Calculated properties

We ran PW6B95-D3(BJ)//ωB97X-D3(BJ) on the pre-reaction complex of the gas-phase protolysis MoBr$_4$ + H$_2$O$_2$ → Mo(OOH)Br$_3$ + HBr (triplet multiplicity) (remark: not checked against measurements) and found that its enthalpy at 298 K relative to the separated reactants is -49.5 kJ/mol. We ran HISS on a rhodium interstitial defect (Rh$_{\mathrm{i}}$) in zinc-blende gallium arsenide in F-43m, cubic (N↑ − N↓ equivalent to 2 μB at q = +1 and 1 μB at q = 0) and found that its mass-weighted displacement ΔQ between the charge states (+1/0) is 3.28 amu^½ Å and its largest displacement of an atom between the charge states (+1/0) is 0.18 Å. When tetragonal P42/nmc ZrO$_2$ co-doped with Y on 3.12% of cation sites and H on 1.56% of anion sites (no applied stress, one SQS realization with cell contents Zr$_{31}$YO$_{63}$H) is calculated with GGA-PBEsol (remark: not checked against measurements), the mean optical permittivity is 5.57. When a Ga dangling bond back-bonded to three N atoms near the interface of Si$_3$N$_4$ on the polar faces of GaN (0.6 Å into the GaN from interface 1, the Ga face, (0001), of GaN against Si3N4, total charge 0, reaction: Ga• + H2 → Ga-H + H) is calculated with r2SCAN+rVV10 (remark: one path at one site in one model; not checked against measurements), the reaction energy from separated reactants to separated products is 1.27 eV. We ran RPBE//r2SCAN+rVV10 on the etch step XeF2(g) → F (on 1 Zn) + XeF (on 1 S) (XeF2 breaking its Xe-F bond) on bare ZnS(110) (zinc-blende phase) (1.22 nm² supercell) (remark: not checked against measurements) and found that its activation barrier (from the adsorbed state) is 0.53 eV, its transition-state energy (relative to the separated reactants) is 0.49 eV and its reverse barrier is 0.39 eV. When Cu migration by the vacancy mechanism in Al in Fm-3m (on Al's site, paired with a vacancy of Al) is calculated with RPBE on r2SCAN geometries (remark: the same calculation in r2SCAN missed its lab check on differences between solutes), the activation energy of diffusion with equilibrium vacancies is 1.09 eV and the activation energy of diffusion at a fixed vacancy concentration is 0.54 eV. We ran r2SCAN+rVV10 on SiH3(NMe2) adsorbed on Ge(100)-(2×1), with one SH and one H on each dimer, and every SH on the same side of the row (coverage 0.78 per nm², reacted: SiC2H10N (with H from the surface, unbound)) (remark: not checked against measurements; other products may be lower) and found that its reactive adsorption energy from the gas (negative if exothermic) is -0.54 eV. We ran optB88-vdW on rev-vdW-DF2 geometries on an ordered monolayer of the phosphonic acid C2H7O3P (R-PO(OH)2 → RPO3H* + H*, R = ethyl, H* on a surface anion) on unpassivated (110) face of rutile-structured SnO$_2$ (molecular coverage 3.11 nm⁻², 2 per periodic cell) (remark: this kind of calculation missed its lab check; sensitive to the slab's thickness; such changes were mostly too negative; a proton has passed between the heads, so the equation gives their average form) and found that its change in work function on coating (the step in the vacuum level, with no band bending) is -1.56 eV. When Pca2₁ ZrO$_2$ with 6.25% Nd on cation sites, compensated by vacancies on 1.56% of O sites (ε = -2% (biaxial), (111) film, Zr$_{30}$Nd$_2$O$_{63}$ SQS supercell, uniform P reversal, spacer and polar layers trading places) is calculated with GGA-PBEsol (remark: the same calculation in r2SCAN+rVV10 missed its lab check; real films switch at far lower fields), the intrinsic coercive field from the path's steepest slope (forward) is 6.4 MV/cm and the intrinsic coercive field from the path's steepest slope (backward) is 2.7 MV/cm. We ran HSE on the tantalum-vacancy pair (Ta$_{\mathrm{Hf}}$–Vac$_{\mathrm{Hf}}$) in HfZrO$_4$ (HZO) in Pc, monoclinic (chemically ordered alloy, most stable configuration at every charge state) (remark: not checked against measurements) and found that its relaxation volume (charge -3, Fermi level at the valence band top) is 4.7 Å³, its relaxation volume (charge -3, Fermi level at the conduction band bottom) is -0.5 Å³, its slope of the formation energy with tensile biaxial strain in the (001) plane (charge -3, Fermi level at the valence band top) is -57 meV/% and its slope of the formation energy with tensile strain under uniaxial stress along [100] (charge -3, Fermi level at the valence band top) is 37 meV/%. We ran RPBE-D3//r2SCAN+rVV10 on Si$_2$H$_6$ on anatase TiO$_2$(101) after fluorination to 5.2 terminal and 5.2 bridging F per nm² (coverage 0.86 per nm², reacted: split into 2 × SiH3 (on F), 1 Si-Si bond opened) (remark: not checked against measurements; electrons probably enter the slab's conduction band, so it's sensitive to the cell and method; other products may be lower) and found that its reactive adsorption energy from the gas (negative if exothermic) is -1.46 eV. When F-doped amorphous Ga-Zn-O (one F_O, Ga:Zn = 5:1) (site: O, original coordination: 3 Ga (1.79, 1.88, 1.91 Å), Fermi level: CBM, reference states: ½F$_2$ and ½O$_2$) is calculated with r²SCAN (remark: a learned potential made the glass; not checked against measurements; one site in one model; it settled at another place or with other bonds), the formation energy (charge +1) is 0.18 eV. When Rh on Sb's site in BiSbTe3 in P2/m (an ordered alloy, with the pure elements as reservoirs) is calculated with rev-vdW-DF2 with HSE06 band edges (remark: an unsure finite-size correction; not checked against measurements), the formation energy with Fermi level in mid gap is 0.13 eV and the most stable charge with Fermi level in mid gap is 0.00 e. We ran ωB97M-V/SMD//B3LYP-D4 on Si–Ge bond cleavage in Si(GeH$_3$)$_3$-GeH$_3$ (a cluster model of SiGe) by HF together with H$_3$O⁺ in aqueous solution (3 additional explicit water molecules, 1 M preassociated etchant, direct pathway without adduct formation) (remark: this method missed its lab check; ωB97M-V's barriers for Ge and SiGe are far above those from measured etch rates) and found that its Gibbs energy barrier at 25 °C (largest rise from the reactants or any minimum reached first) is 143.3 kJ/mol and its log10 of the Eyring rate per bond in s⁻¹ (25 °C, 1 mol/L of preassociated etchant) is -12.3. When an unsupported 6-cation-layer (001) slab cleaved from ferroelectric o-ZrO$_2$ (Pca21) (polar axis [001], 1×2 slab with 2 OH⁻ added to the positively poled face and 2 H⁺ to the negatively poled face, 2 Zr replaced by Dy and 1 O removed per 53 Å² cell, Dy in the outermost cation layer of the positively poled face) is calculated with one-shot HSE06 on r2SCAN+rVV10 orbitals and geometries (remark: not checked against measurements; includes a lasting rearrangement of the host), the solution energy (taking up bixbyite Dy2O3 and giving off monoclinic ZrO2) is -0.230 eV per Dy. When gaseous SbCl(OtBu) (name: (tert-butoxo)chloroantimony) is calculated with ωB97M-V//ωB97X-D3(BJ) (remark: not checked against measurements), the adiabatic electron affinity is 1.55 eV. When cadmium replacing gallium (Cd$_{\mathrm{Ga}}$) in monoclinic gallium(III) oxide (charge 0, spin 1/2, on the Ga site with 6 O at a mean 2.00 Å, about C1 symmetry, nucleus: O with 2 Ga at 1.81 to 1.90 Å and 1 Cd at 2.17 Å, 3.42 Å from the atom with the most spin) is calculated with r2SCAN on HSE06 geometries (remark: in a test radical the isotropic part was over 25% off the all-electron value), the isotropic ¹⁷O hyperfine coupling a is -7.93 MHz and the axial ¹⁷O hyperfine coupling b (A∥ = a + 2b) is -11.8 MHz. When the clean Rh(100) surface after uptake of 0.9 S atoms/nm² (1.15 nm² supercell) is calculated with r2SCAN+rVV10 (remark: its electronic state is in doubt; this method missed its lab check on level shifts), the work function is 5.24 eV and the change in work function from the unmodified surface is 0.04 eV. We ran r²SCAN on V_O near the Al$_2$SiO$_5$/GaN(0001) interface (5.0 Å on the Al$_2$SiO$_5$ side of interface 1 (Ga-face GaN(0001)/a-Al$_2$SiO$_5$), 2 Al + 1 Si coordinated site) (remark: one site in one model; shallow levels aren't counted; a lower structure may be missing) and found that its stable charge with the Fermi level at the VBM of GaN is 2 e and its stable charge with the Fermi level at the CBM of GaN is 0.00 e. We ran LAK on r2SCAN geometries on a Zn atom (bonded to 4 O at 1.92 to 2.10 Å) in amorphous mixed oxide of indium, gallium and zinc in the atomic proportions 2:1:3 (defect-free quenched configuration #3) (remark: such values missed their lab check; a learned potential made the glass) and found that its quadrupole coupling C_Q of ⁶⁷Zn is -25.0 MHz. We ran LAK ΔSCF on r2SCAN geometries on an Al atom (bonded to 1 F at 1.95 Å and 8 Ti at 2.72 to 3.19 Å; bonded to the added F; in the electrode's outer plane) at F on O's site (1.8 Å into the amorphous HfO2 from the electrode's outer plane) in a stack of amorphous HfO$_2$ capacitor with Ti$_3$AlC(001) electrodes (remark: atoms' shifts narrowly missed their lab check; one small model of the interface; the stack's own moments are left out) and found that its core-level Al 2p binding energy (from the Fermi level, calibrated to one measured line) is 72.99 eV. When a wurtzite ZnO (0001) slab model (space group P63mc, 7 cation layers, no substrate) (2×2 cell, with 2 × (OH⁻ added on the positive face and H⁺ added on the negative face), doped with 2 N for O and 1 O vacancy per 36 Å² cell, dopants in the outermost cation layer at the polarization's positive face) is calculated with r2SCAN on r2SCAN+rVV10 geometries (remark: the same calculation in r2SCAN+rVV10 missed its lab check; unsure, as the film's gap is nearly or fully closed in r2SCAN+rVV10 with the dopants in the middle), the segregation energy from the film's middle (negative if favorable) is -1.951 eV per N. When a Zn atom (bonded to 4 O; 3.82 Å from the defect) at interstitial H (charge -1; as H on metal; nearest metals Zn at 1.7 Å, In at 1.9 Å, In at 2.3 Å, In at 3.1 Å and In at 3.4 Å) in amorphous indium-zinc oxide (5:1 In:Zn) is calculated with LAK on r2SCAN geometries (remark: such values missed their lab check; a learned potential made the glass; usually not the lowest form at this charge), the quadrupole coupling C_Q of ⁶⁷Zn is 21.2 MHz. When a surface Mo atom (bonded to 10 Mo, and to C of the adsorbate; level with the adsorbate-free surface's top heavy atom) beside intact adsorbed Hf(NEt2)4 on bare Mo(110) (coverage 0.65 per nm²) is calculated with r2SCAN ΔSCF on r2SCAN+rVV10 geometries (remark: its lab check passed, but had no case like this), the core-level Mo 3d5/2 binding energy (from the Fermi level, calibrated to one measured line) is 227.64 eV, the core-level Mo 3d5/2 binding-energy shift (relative to the substrate's own line) is -0.25 eV, the initial-state part of the Mo 3d5/2 shift (relative to the substrate's own line) is -0.10 eV and the final-state (screening) part of the Mo 3d5/2 shift (relative to the substrate's own line) is -0.15 eV.